Crystal & Space group & Case & Method & Remark & Result \\
\hline
Rb2NaAgTi2O6 & C2 & - & r2SCAN+rVV10 & doubtful & hole eff. mass (directional harmonic avg.) 5.270 m_0 \\
hexagonal B$_{2}$NP & P-6m2, hexagonal & P = 1 GPa & r2SCAN+D3(BJ) & - & hole eff. mass (directional harmonic avg.) 0.114 m_0 \\
orthorhombic SnTiSi$_{2}$O$_{8}$ & Pmmm, orthorhombic & - & mBJ & - & hole eff. mass (directional harmonic avg.) 2.104 m_0 \\
trigonal HfZrGeO$_{6}$ & P3m1, trigonal & - & DFT (PBEsol) & - & hole eff. mass (directional harmonic avg.) 0.976 m_0 \\
orthorhombic cesium barium bromide (CsBaBr$_{3}$) & Pnma, orthorhombic & - & DFT-LDA & doubtful & hole eff. mass (directional harmonic avg.) 1.116 m_0 \\
Zn2Ge2AsP3 & C2 & at 3 GPa & DFT (PBE) & - & hole eff. mass (directional harmonic avg.) 0.180 m_0 \\
monoclinic scandium lutetium tantalum oxide (ScLuTa$_{2}$O$_{8}$) & P2, monoclinic & - & mBJ & - & hole eff. mass (directional harmonic avg.) 2.362 m_0 \\
TiRuO3 & R3c & at 5 GPa & PW91 & - & hole eff. mass (directional harmonic avg.) 0.803 m_0 \\
orthorhombic potassium lanthanum titanium oxide (KLaTi$_{2}$O$_{6}$) & Amm2, orthorhombic & - & DFT (PBEsol) & doubtful & hole eff. mass (directional harmonic avg.) 1.185 m_0 \\
trigonal scandium gallium aluminum nitride (ScGaAlN$_{3}$) & P3m1, trigonal & - & GLLB-SC & - & hole eff. mass (directional harmonic avg.) 0.780 m_0 \\
InGaSSe & - & two-dimensional (2D) nanosheet, uniaxial Δa/a$_{0}$ = +1%, with a the shortest lattice vector & DFT (PBE) & - & hole eff. mass (directional harmonic avg.) 0.302 m_0; E(ε) − E(0) 0.461 meV atom⁻¹; uniaxial stress as force per unit width (positive for tension) 0.549 N/m \\
monoclinic LiAgCS$_{3}$ & Cc, monoclinic & - & DFT (PBEsol) & - & hole eff. mass (directional harmonic avg.) 0.981 m_0 \\
YScAlN3 & P3m1 & - & DFT-LDA & doubtful: the gap is so narrow that the bands may be inverted & hole eff. mass (directional harmonic avg.) 0.425 m_0 \\
CdZnGe2O6 & R3 & - & DFT (PBEsol) & doubtful & hole eff. mass (directional harmonic avg.) 2.395 m_0 \\
ZnSnO2 & P4/nmm & - & r2SCAN+rVV10 & - & hole eff. mass (directional harmonic avg.) 0.590 m_0 \\
Sc2InN3 & P-3m1 & on the lattice of Sc2GaN3 & WC & - & hole eff. mass (directional harmonic avg.) 0.381 m_0 \\